Computed values

r²SCAN gives an O atom (bonded to 3 In and 1 Zn; 3.64 Å from the defect) at an O vacancy holding two H (charge +2; as one H on metal and a hydroxyl; the missing O was bonded to 2 In and 1 Zn; nearest metals In at 1.8 Å, Zn at 2.5 Å, Zn at 2.7 Å, In at 2.8 Å and Zn at 3.2 Å) in amorphous In-Ga-Zn oxide (In:Ga:Zn = 2:1:2) (remark: such values missed their lab check; a learned potential made the glass; the structure isn't a minimum in HSE06; includes a lasting rearrangement of the glass) a C_Q(¹⁷O) of 1.24 MHz and an electric field gradient asymmetry parameter of 0.52.
transition-state theory on RPBE with r2SCAN+rVV10's prefactor gives a Si adatom on Al(100) (remark: the same calculation in r2SCAN+rVV10 missed its lab check on barriers; may be too low, as the atom has already sunk at this saddle; the prefactor is assumed, and may be tenfold off) a kex per path, adatom ↔ surface atom (T = 25 °C) of 770000 s⁻¹, a kex per path, adatom ↔ surface atom (T = 100 °C) of 1.8e+07 s⁻¹, a kex per path, adatom ↔ surface atom (T = 250 °C) of 6.6e+08 s⁻¹ and a kex per path, adatom ↔ surface atom (T = 400 °C) of 4.9e+09 s⁻¹.
RPBE predicts that the Σ3 (112)[1-10] symmetric tilt grain boundary in CsCl-type IrAl (pulled along its normal at 0 K with the lateral lattice held, 40-site bicrystal 4.2 Å across at its narrowest with boundaries 12 Å apart, 450 eV cutoff, strain counted from the clean bicrystal's length, tension positive) has a σn at ε = 0% of 0.0 GPa, a σn at ε = 3% of 9.4 GPa, a σn at ε = 6% of 16.3 GPa, a σn at ε = 9% of 21.3 GPa, a σn at ε = 12% of 24.8 GPa and a σn at ε = 13.5% of 26.1 GPa.
r2SCAN+rVV10 predicts that the etch step PF3(g) → F (on 1 Sn) + PF2 (on 1 O and 1 Sn) (PF3 breaking its P-F bond) on bare rutile SnO2(110) (1.29 nm² cell) (remark: sensitive to the slab's thickness) has a ΔE_ZPE, adsorbed reactant to TS of -0.01 eV, a zero-point vibrational energy (ZPVE) contribution to the transition state energy relative to isolated reactants of 0.00 eV, a vibrational zero-point correction to ΔE_ads of the unreacted molecule of 0.02 eV and a ZPE correction to the reaction energy (separated reactants → product) of 0.02 eV.
r2SCAN with HSE06 band edges + a polaron self-interaction correction predicts that the Ba_Al defect in Al₇N₈Sc (space group No. 8) (an ordered alloy, on the 2a site with 4 N neighbours at a mean 1.91 Å, in the growth that favours it most, with chemical potentials relative to the elements of -0.48 eV for Ba and -2.23 eV for Al) (remark: the host itself is unstable; the chemical potentials are unsure; not converged with the cell's size; not checked against measurements) has a defect formation energy at the valence band maximum (q = 0) of 4.89 eV.
HSE predicts that Ga_Zr-N_O in monoclinic O₂Zr (space group No. 14) (charge +3, spin 1/2, on the O site with 3 Zr at a mean 2.09 Å, about C1 symmetry, nucleus: O with 1 N at 1.35 Å and 2 Zr at 2.19 to 2.31 Å, 1.35 Å from the atom with the most spin) has a ¹⁷O isotropic hyperfine coupling constant of -11.7 MHz, an A_dip(¹⁷O) (A∥ = A_iso + 2A_dip) of -22.1 MHz, an eQV_zz/h at the ¹⁷O nucleus of -12.9 MHz, an asymmetry parameter η of 0.55, a local spin population from Voronoi analysis of 0.117 electrons and a site-projected net spin of s character (PAW sphere) of 0.002 electrons.
binary-encounter-Bethe (BEB) theory on G0W0 levels//ωB97X-D3(BJ) predicts that gaseous LaH(OEt)2 (name: diethoxohydridolanthanum) (remark: not checked against measurements) has a σ_ion (total, electron impact, 10 eV) of 0.608 Å², a σ_ion (total, electron impact, 12 eV) of 2.00 Å², a σ_ion (total, electron impact, 15 eV) of 4.53 Å², a σ_ion (total, electron impact, 20 eV) of 9.34 Å², a σ_ion (total, electron impact, 30 eV) of 16.0 Å² and a σ_ion (total, electron impact, 50 eV) of 21.5 Å².
RPBE//rev-vdW-DF2 predicts that the reaction Ni(CH3C(O)CHC(CH2)O)(acac)* → Ni(acac)* + CH3C(O)CHC(CH2)O* on Al-terminated Ni2Al3(10-11) (acac: acetylacetonate) (remark: the barrier may be far too high, as the path may not begin at the reactant's lowest pose) has a transition-state energy relative to the adsorbed reactant of 0.76 eV.
PBEsol ΔSCF on r2SCAN+rVV10 geometries predicts that a C atom (in a molecule with no bond to the surface; bonded to 3 H and C) of intact adsorbed BuPO3H2 on α-cristobalite SiO2(101) with 2.4 OSiMe3 and 2.4 OH per nm² (coverage 0.61 per nm²) (remark: not checked against measurements; one of several forms of this termination) has a core-level C 1s binding-energy shift (relative to C bonded to 3 H and C in gaseous BuPO3H2) of -0.60 eV.
HSE06 ΔSCF on r2SCAN+rVV10 geometries gives a C atom (bonded to H and 2 O, and to O of the surface) of intact adsorbed HCOOH on bare bixbyite In2O3(111) (coverage 0.56 per nm²) (remark: not checked against measurements; at best metastable, as a reacted form is lower; a bond of the surface opens) a C 1s XPS chemical shift with respect to C bound to H and 2 O in gas-phase HCOOH of -2.57 eV.
r2SCAN+rVV10 gives a freestanding Hf₀.₅Zr₀.₅O₂ membrane with (101) faces and 8 cation layers, derived from the polar oIII polymorph (Pca2_1) (polar axis c, Hf and Zr in alternate planes, with 1 × (O replaced by N on the positive face and H⁺ added on the negative face) per 37 Å² cell) (remark: not checked against measurements; the bare film is only metastable; sensitive to the arrangement of H) an ionization potential change ΔI compared with the bare slab (bulk valence band top to vacuum level, both faces averaged) of -0.25 eV.
ωB97M-V/SMD//B3LYP-D4 predicts that water attack on the SiN_x model cluster SiF₃-NHSiH₃ in the aqueous phase with rupture of the Si–N bond (4 further explicit waters, in pure water, associative path) (remark: this method missed its lab check) has a Gibbs energy change ΔG for forming the prereaction complex from the separated reactants at 25 °C of 22.0 kJ/mol, a ΔG of the first intermediate (adduct) vs. separated reactants at 25 °C of 9.8 kJ/mol, a Gibbs free energy change from the separated reactants to the second intermediate, an adduct, at 25 °C of 9.3 kJ/mol, a Gibbs free energy of TS3 (H transfer) relative to the separated reactants at 25 °C of 12.0 kJ/mol, a free energy of adduct intermediate IM3 with respect to the isolated reactants at 25 °C of -10.5 kJ/mol and a ΔG of the product complex vs. separated reactants (25 °C) of -42.0 kJ/mol.